Computed values

SiS2 (P21/c), Se substituting for Si, 1 in 12
functional: r²SCAN+D3(BJ)
lattice parameter a: 6.234 Å
cell parameter along the b axis: 7.841 Å
cell parameter along the c axis: 5.842 Å
average of the 4 shortest interatomic distances from the doping site: 2.373 Å
per-atom volume change ΔV/V0: 2.385 %

ZnTe (P6422), zinc-site gold, site fraction 1/12
functional: r2SCAN
lattice parameter a: 4.310 Å
cell parameter along the c axis: 9.665 Å
average of the 4 shortest interatomic distances from the doping site: 2.751 Å
per-atom volume change ΔV/V0: 0.298 %

ordered Ta0.5Nb0.5W (Pmmm)
functional: r2SCAN
lattice parameter a: 3.229 Å
cell parameter along the b axis: 4.548 Å
cell parameter along the c axis: 4.581 Å

BaMg6Sn2 (P4/mmm), Al substituting for Mg (14-fold site), 1 in 24
functional: r2SCAN
lattice parameter a: 4.745 Å
cell parameter along the c axis: 10.56 Å
average of the 14 shortest interatomic distances from the doping site: 3.271 Å
per-atom volume change ΔV/V0: -0.705 %

Zr2Nb2C3 (R-3m)
functional: r2SCAN
lattice parameter a: 3.225 Å
cell parameter along the c axis: 31.66 Å

In4AlPAs4 (I-4m2), indium-site zinc (next to 2 As and 2 P), site fraction 1/12
functional: r2SCAN
lattice parameter a: 4.189 Å
cell parameter along the c axis: 29.93 Å
average of the 4 shortest interatomic distances from the doping site: 2.435 Å
per-atom volume change ΔV/V0: -1.666 %

ScZrBi (I4/mmm), zirconium-site tantalum, site fraction 1/10
functional: r2SCAN
lattice parameter a: 4.229 Å
cell parameter along the c axis: 16.14 Å
average of the 12 shortest interatomic distances from the doping site: 3.152 Å
per-atom volume change ΔV/V0: -0.752 %

L12-ordered Au3Cu, gold-site chromium, site fraction 1/24
functional: r2SCAN
lattice parameter a: 4.006 Å
average of the 12 shortest interatomic distances from the doping site: 2.804 Å
per-atom volume change ΔV/V0: -0.458 %